zirconium trichloride (ZrCl3) [P63/mcm, no. 193] by rev-vdW-DF2 (remark: doubtful) -> DOS within ~0.4 eV of E_F 0.691 states/eV per atom
aluminum (Al) [Fm-3m, no. 225], H_i^{0} defect, supercell size: 27 atoms by AM05 (remark: doubtful: the k-mesh, or the interpolation on it, may be too coarse) -> DOS within ~0.4 eV of E_F 0.420 states/eV per atom
Ni2MnIn [Fm-3m, no. 225], Mn_Ni^{0} defect, supercell size: 32 atoms by PBE -> DOS within ~0.4 eV of E_F 0.736 states/eV per atom, spin polarisation in the vicinity of the Fermi level -36.40 %, total spin magnetic moment of the cell 36.96 Bohr magnetons, highest spin magnetic moment among all atomic sites 3.581 Bohr magnetons
HfZrSeTe3 [P3m1, no. 156] by PBE+D3(BJ) -> DOS within ~0.4 eV of E_F 0.287 states/eV per atom
L11 NiCu [R-3m] by r2SCAN (remark: doubtful) -> DOS within ~0.4 eV of E_F 0.862 states/eV per atom
B1 indium(III) nitride, v_In^{0} defect, supercell size: 32 atoms by PBE (remark: doubtful) -> DOS within ~0.4 eV of E_F 0.375 states/eV per atom
SnPtSe4 [P-3m1] by PBE -> DOS within ~0.4 eV of E_F 0.204 states/eV per atom
LiZn3 [P63/mmc, no. 194], Ag_Zn defect, 8.33% Ag substitution by r2SCAN (remark: doubtful: the k-mesh, or the interpolation on it, may be too coarse) -> DOS within ~0.4 eV of E_F 0.256 states/eV per atom
CuAl [P-6m2, no. 187], In_Cu defect, 1-in-18 replacement by PBE -> DOS within ~0.4 eV of E_F 0.328 states/eV per atom
Hf5ZrN6 [C2/m, no. 12], O_N defect (site 2 of 2), 16.7% O substitution by PBEsol -> DOS within ~0.4 eV of E_F 0.326 states/eV per atom
Ga2Al2N3P [Cm], neutral N vacancy (site 3 of 3), 32-atom cell by PBE (remark: doubtful) -> DOS within ~0.4 eV of E_F 0.097 states/eV per atom
fluorite-type CoSi2 [Fm-3m] by r²SCAN+rVV10 -> DOS within ~0.4 eV of E_F 0.328 states/eV per atom
TaMoSe4 [P-6m2, no. 187], P_Se defect (next to 3 Ta), 1-in-16 replacement by vdW-DF-C09 -> DOS within ~0.4 eV of E_F 0.372 states/eV per atom
InGaNAs [R3m, no. 160] by optB88-vdW (remark: doubtful) -> DOS within ~0.4 eV of E_F 0.082 states/eV per atom
Sn3Si5 [P1, no. 1], Si_Sn^{0} defect (next to 2 Si and 2 Sn), supercell size: 32 atoms by r2SCAN -> DOS within ~0.4 eV of E_F 0.100 states/eV per atom
SrZrIn6 [P4/mmm, no. 123], Al_In defect (next to 8 In, 2 Sr and 2 Zr), 8.33% Al substitution by PBE -> DOS within ~0.4 eV of E_F 0.509 states/eV per atom